Calculated properties

With ωB97M-V//ωB97X-D3(BJ), we obtain for the gas-phase ion-pair formation e⁻ + TaCl(NMe2) → TaCl⁻ + NMe2⁺ (rearranged) + e⁻ (remark: not checked against measurements; a ground state's spin is unsure; spin-contaminated) a thermodynamic energy threshold E_thr at 0 K of 8.82 eV.
With B2GP-PLYP-D3(BJ)//ωB97X-D3(BJ), we obtain for the gas-phase ion-pair formation e⁻ + SiF3(NMe2) → SiF3⁻ + NMe2⁺ (rearranged) + e⁻ (remark: not checked against measurements) a thermodynamic energy threshold E_thr at 0 K of 7.92 eV.
Calculations on the gas-phase dissociative electron attachment e⁻ + BMe2(CH2SiMe3) → BMe2⁻ + CH2SiMe3 with r2SCAN-D4//ωB97X-D3(BJ) (remark: not checked against measurements) yield a thermodynamic energy threshold E_thr at 0 K of 4.31 eV.
With ωB97M-V//ωB97X-D3(BJ), we obtain for the gas-phase dissociative ionization e⁻ + Co(MeCp)(C4H6) → Co(C4H6) + MeCp⁺ + 2 e⁻ (ligand: butadiene) (remark: not checked against measurements; the double hybrid and the other functionals disagree; a ground state's spin is unsure) a thermodynamic energy threshold E_thr at 0 K of 11.84 eV.
With PBE0-D3(BJ)//ωB97X-D3(BJ), we obtain for the gas-phase dissociative ionization e⁻ + SiH3(NMe2) → SiH3 + NMe2⁺ (rearranged) + 2 e⁻ (remark: not checked against measurements) a thermodynamic energy threshold E_thr at 0 K of 9.49 eV.
With ωB97M-V//ωB97X-D3(BJ), we obtain for the gas-phase dissociative electron attachment e⁻ + Fe(iPr-amd)2 → Fe(iPr-amd)⁻ + iPr-amd (iPr-amd: N,N'-diisopropylacetamidinato) (remark: not checked against measurements) a thermodynamic energy threshold E_thr at 0 K of 3.86 eV.
Calculations on the gas-phase dissociative electron attachment e⁻ + SeMe(NHtBu) → SeMe⁻ + NHtBu with ωB97M-V//ωB97X-D3(BJ) (remark: not checked against measurements) yield a thermodynamic energy threshold E_thr at 0 K of 0.60 eV.
Calculations on the gas-phase ion-pair formation e⁻ + GaCl2(hfac) → GaCl2⁺ + hfac⁻ + e⁻ (hfac: hexafluoroacetylacetonato) with ωB97M-V//ωB97X-D3(BJ) (remark: not checked against measurements) yield a thermodynamic energy threshold E_thr at 0 K of 8.49 eV.
With r2SCAN-D4//ωB97X-D3(BJ), we obtain for the gas-phase dissociative ionization e⁻ + Hf(NHMe)(NMe2)3 → Hf(NHMe)(NMe2)2 + NMe2⁺ (rearranged) + 2 e⁻ (remark: not checked against measurements) a thermodynamic energy threshold E_thr at 0 K of 9.79 eV.
With ωB97M-V//ωB97X-D3(BJ), we obtain for the gas-phase dissociative electron attachment e⁻ + As(NEtMe)2(OH) → As(NEtMe)(OH) + NEtMe⁻ (remark: not checked against measurements) a thermodynamic energy threshold E_thr at 0 K of 1.99 eV.
Calculations on e⁻ + SbCl₃(OC4H8) → [SbCl₂(OC4H8)]⁺ + Cl⁻ + e⁻ in the gas phase (thf: tetrahydrofuran) with B2GP-PLYP-D3(BJ)//ωB97X-D3(BJ) (remark: not checked against measurements) yield a thermodynamic energy threshold E_thr at 0 K of 6.22 eV.
With CCSD(T)//ωB97X-D3(BJ), we obtain for the gas-phase ion-pair formation e⁻ + GaMe2(SiCl3) → GaMe2⁺ + SiCl3⁻ + e⁻ (remark: not checked against measurements) a thermodynamic energy threshold E_thr at 0 K of 6.22 eV.
Calculations on the gas-phase dissociative ionization e⁻ + V(OH)(OEt)3 → V(OEt)3⁺ + OH + 2 e⁻ with ωB97M-V//ωB97X-D3(BJ) (remark: not checked against measurements) yield a thermodynamic energy threshold E_thr at 0 K of 10.44 eV.
With r2SCAN-D4//ωB97X-D3(BJ), we obtain for the gas-phase dissociative ionization e⁻ + Mg(EtCp)(OH) → Mg(EtCp)⁺ + OH + 2 e⁻ (remark: not checked against measurements) a thermodynamic energy threshold E_thr at 0 K of 10.94 eV.
With ωB97M-V//ωB97X-D3(BJ), we obtain for the gas-phase dissociative ionization e⁻ + GaCl2(NMe2) → GaCl2 + NMe2⁺ (rearranged) + 2 e⁻ (remark: not checked against measurements) a thermodynamic energy threshold E_thr at 0 K of 8.89 eV.
Calculations on e + AlF₃(THF) → AlF₂(THF) + F⁻ (dissociative attachment, gas phase) (thf: tetrahydrofuran) with CCSD(T)//ωB97X-D3(BJ) (remark: not checked against measurements) yield a thermodynamic energy threshold E_thr at 0 K of 3.88 eV.
Calculations on the gas-phase dissociative ionization e⁻ + W(CO)4(NMe3) → W(CO)4⁺ + NMe3 + 2 e⁻ with r2SCAN-D4//ωB97X-D3(BJ) (remark: not checked against measurements) yield a thermodynamic energy threshold E_thr at 0 K of 10.12 eV.
Calculations on the gas-phase dissociative ionization e⁻ + V(O)Et3 → VEt3⁺ (rearranged) + O + 2 e⁻ with B2GP-PLYP-D3(BJ)//ωB97X-D3(BJ) (remark: not checked against measurements; spin-contaminated) yield a thermodynamic energy threshold E_thr at 0 K of 13.41 eV.
With CCSD(T)//ωB97X-D3(BJ), we obtain for the gas-phase dissociative electron attachment e⁻ + AlCl2(OSiMe3) → AlCl2⁻ + OSiMe3 (remark: not checked against measurements) a thermodynamic energy threshold E_thr at 0 K of 3.49 eV.
Calculations on dissociative electron ionisation of an isolated Ni(CO)₂(N₂) molecule into Ni(CO)(N₂)⁺, neutral CO and 2 outgoing electrons with CCSD(T)//ωB97X-D3(BJ) (remark: not checked against measurements; a large triples correction) yield a thermodynamic energy threshold E_thr at 0 K of 9.06 eV.
With PBE0-D3(BJ)//ωB97X-D3(BJ), we obtain for the gas-phase ion-pair formation e⁻ + WO2(NEt2)2 → WO2(NEt2)⁻ + NEt2⁺ (rearranged) + e⁻ (remark: not checked against measurements) a thermodynamic energy threshold E_thr at 0 K of 7.37 eV.
With CCSD(T)//ωB97X-D3(BJ), we obtain for the gas-phase dissociative ionization e⁻ + Te(NH2)(NHtBu) → Te(NH2) + NHtBu⁺ (rearranged) + 2 e⁻ (remark: not checked against measurements) a thermodynamic energy threshold E_thr at 0 K of 7.24 eV.
With ωB97M-V//ωB97X-D3(BJ), we obtain for the gas-phase dissociative electron attachment e⁻ + PdCl2(cod) → PdCl(cod)⁻ (rearranged) + Cl (cod: 1,5-cyclooctadiene) (remark: not checked against measurements) a thermodynamic energy threshold E_thr at 0 K of 0.94 eV.
With B2GP-PLYP-D3(BJ)//ωB97X-D3(BJ), we obtain for the gas-phase dissociative electron attachment e⁻ + TaCl4(Me-amd) → TaCl3(Me-amd)⁻ + Cl (Me-amd: N,N'-dimethylacetamidinato) (remark: not checked against measurements; a ground state's spin is unsure) a thermodynamic energy threshold E_thr at 0 K of 2.98 eV.
Calculations on the gas-phase dissociative ionization e⁻ + Pt(CO)2(NMe3) → Pt(CO)2⁺ + NMe3 + 2 e⁻ with PBE0-D3(BJ)//ωB97X-D3(BJ) (remark: not checked against measurements) yield a thermodynamic energy threshold E_thr at 0 K of 9.66 eV.
With r2SCAN-D4//ωB97X-D3(BJ), we obtain for the gas-phase dissociative electron attachment e⁻ + SnF(hmds) → Sn(hmds) + F⁻ (hmds: bis(trimethylsilyl)amido) (remark: not checked against measurements) a thermodynamic energy threshold E_thr at 0 K of 2.00 eV.
With B2GP-PLYP-D3(BJ)//ωB97X-D3(BJ), we obtain for the gas-phase dissociative ionization e⁻ + La(OH)(OiPr)2 → La(OiPr)2⁺ + OH + 2 e⁻ (remark: not checked against measurements) a thermodynamic energy threshold E_thr at 0 K of 9.78 eV.
Calculations on the gas-phase dissociative ionization e⁻ + Ti(SMe)4 → Ti(SMe)3 + SMe⁺ (rearranged) + 2 e⁻ with ωB97M-V//ωB97X-D3(BJ) (remark: not checked against measurements; far from the other functionals) yield a thermodynamic energy threshold E_thr at 0 K of 10.61 eV.
With r2SCAN-D4//ωB97X-D3(BJ), we obtain for the gas-phase dissociative electron attachment e⁻ + NiMe2(cod) → NiMe2⁻ + cod (cod: 1,5-cyclooctadiene) (remark: not checked against measurements) a thermodynamic energy threshold E_thr at 0 K of 0.72 eV.
Calculations on the gas-phase dissociative electron attachment e⁻ + LaH(OiPr)2 → LaH(OiPr)⁻ + OiPr with ωB97M-V//ωB97X-D3(BJ) (remark: not checked against measurements) yield a thermodynamic energy threshold E_thr at 0 K of 4.26 eV.
With CCSD(T)//ωB97X-D3(BJ), we obtain for the gas-phase dissociative electron attachment e⁻ + B(CH2SiMe3)Cl2 → BCl2 + CH2SiMe3⁻ (remark: not checked against measurements) a thermodynamic energy threshold E_thr at 0 K of 3.73 eV.
Calculations on the gas-phase dissociative ionization e⁻ + PtCl2(PMe3) → PtCl2⁺ + PMe3 + 2 e⁻ with B2GP-PLYP-D3(BJ)//ωB97X-D3(BJ) (remark: not checked against measurements) yield a thermodynamic energy threshold E_thr at 0 K of 13.81 eV.